First-principles data

| Formula | Symmetry | System | Theory | Remark | Surface energy [J/m²] |
|---|---|---|---|---|---|
| orthorhombic titanium niobium germanide (TiNbGe$_2$) | Cmmm, No. 65 | (010) surface, film 4.7 angstroms in thickness | r2SCAN meta-GGA | doubtful: it includes the strain energy of another functional's geometry | 0.95 |
| Zn3Si2GeN6 | P31m | (10-10) surface, 14.0 Å film | DFT-LDA | doubtful: it includes the strain energy of another functional's geometry | 1.38 |
| rhombohedral ordered Mg$_{0.75}$Zn$_{0.25}$S (11$\bar{2}$0) | R$\bar{3}$m, No. 166 | film 9.1 angstroms in thickness | PBEsol+D3 | doubtful: it includes the strain energy of another functional's geometry | 1.37 |
| Ru | Fm-3m | (001) surface, 9.5 Å film | GGA-PBEsol | doubtful: it includes the strain energy of another functional's geometry | 3.48 |
| Heusler NbRu$_2$Al (110) | - | film 8.7 angstroms in thickness | GGA-PBE | - | 2.51 |
| trigonal potassium titanium fluoride (K$_2$TiF$_6$) | P$\bar{3}$m1, No. 164 | (10$\bar{1}$0) surface, film 19.8 angstroms in thickness | GGA-PBE | doubtful: it includes the strain energy of another functional's geometry | 0.19 |
| hexagonal Cu$_3$Sn intermetallic | P6$_3$/mmc, No. 194 | (0001) surface, film 4.3 angstroms in thickness | WC | doubtful: it includes the strain energy of another functional's geometry | 1.13 |
| tetragonal ordered ZnS$_{0.8}$Te$_{0.2}$ (100) | I$\bar{4}$m2, No. 119 | film 5.9 angstroms in thickness | PET-OMat-S (machine-learned potential) | - | 0.36 |
| Ta3Ge2Si4 | C2 | (001) surface, 20.0 Å film | PET-OMat-S (machine-learned potential) | - | 1.61 |
| SiGeO4 | Cmmm | (010) surface, 12.4 Å film | GGA-PBEsol | doubtful: it includes the strain energy of another functional's geometry | 1.11 |
| chalcopyrite AgGaS$_2$ (110) | - | film 4.1 angstroms in thickness | MACE-MPA-0 (machine-learned potential) | - | 0.31 |
| orthorhombic yttrium scandium nitride (YSc$_2$N$_3$) | Immm, No. 71 | (001) surface, film 19.5 angstroms in thickness | r2SCAN meta-GGA | - | 3.11 |
| orthorhombic K$_2$Au$_2$GeSe$_4$ (010) | Fddd, No. 70 | film 10.5 angstroms in thickness | GGA-PBE | - | 0.15 |
| trigonal InGaSbAs (11$\bar{2}$0) | P3m1, No. 156 | film 8.7 angstroms in thickness | SCAN | doubtful: it includes the strain energy of another functional's geometry | 0.48 |
| rock salt PbS (001) | - | film 11.7 angstroms in thickness | GGA-PBEsol | - | 0.24 |
| orthorhombic HfW intermetallic | Cmmm, No. 65 | (100) surface, film 11.7 angstroms in thickness | DFT-LDA | doubtful: it includes the strain energy of another functional's geometry | 2.62 |
| orthorhombic ordered W$_{0.5}$Mo$_{0.5}$ (010) | Cmmm, No. 65 | film 4.4 angstroms in thickness | SevenNet-0 (machine-learned potential) | - | 2.75 |
| orthorhombic TiMo$_2$ intermetallic | Fmmm, No. 69 | (010) surface, film 11.4 angstroms in thickness | DFT-LDA | doubtful: it includes the strain energy of another functional's geometry | 2.84 |
| cubic cesium potassium selenide (CsKSe) | F$\bar{4}$3m, No. 216 | (110) surface, film 11.3 angstroms in thickness | GGA-PBEsol | - | 0.18 |
| TiMoAl6 | C2/m | (010) surface, 9.5 Å film | GGA-PBE | - | 1.81 |
| tetragonal LaVO4 | I41/amd | (110) surface, 7.9 Å film | r2SCAN meta-GGA | - | 0.77 |
| rhombohedral Al4C3 | R-3m | (11-20) surface, 5.0 Å film | SevenNet-l3i5 (machine-learned potential) | - | 1.76 |
| tetragonal cobalt nickel silicide (Co$_2$NiSi$_6$) | I4/mmm, No. 139 | (100) surface, film 3.8 angstroms in thickness | DFT-LDA | doubtful: it includes the strain energy of another functional's geometry | 1.93 |
| hexagonal ordered Hf$_{0.25}$Zr$_{0.75}$ (11$\bar{2}$0) | P$\bar{6}$m2, No. 187 | film 9.5 angstroms in thickness | GGA-PBEsol | - | 1.87 |
| monoclinic GeSiN$_2$O (001) | P2$_1$, No. 4 | film 4.8 angstroms in thickness | MACE-MPA-0+D3(BJ) (machine-learned potential) | - | 1.58 |
| LiBaGaP2 | I-4m2 | (100) surface, 7.9 Å film | r2SCAN meta-GGA | doubtful: it includes the strain energy of another functional's geometry | 0.76 |
| tetragonal ThSiO$_4$ (110) | I4$_1$/amd, No. 141 | film 12.6 angstroms in thickness | r2SCAN+D3(BJ)-ATM | - | 1.38 |
| Tl3Pb | P63/mmc | (0001) surface, 11.2 Å film | DFT-LDA | - | 0.43 |
| rutile GeO$_2$ (100) | P4$_2$/mnm, No. 136 | film 8.9 angstroms in thickness | PBE+D3 | doubtful: it includes the strain energy of another functional's geometry | 1.09 |
| Ni3Al4 | C2/m | (001) surface, 4.5 Å film | AM05 | doubtful: it includes the strain energy of another functional's geometry | 1.80 |
| orthorhombic WMo$_2$ intermetallic | Cmmm, No. 65 | (010) surface, film 13.3 angstroms in thickness | GGA-PBEsol | - | 3.34 |
| orthorhombic zirconium platinum silicide (ZrPtSi) | Pnma, No. 62 | (010) surface, film 3.9 angstroms in thickness | GGA-PBEsol | doubtful: it includes the strain energy of another functional's geometry | 2.37 |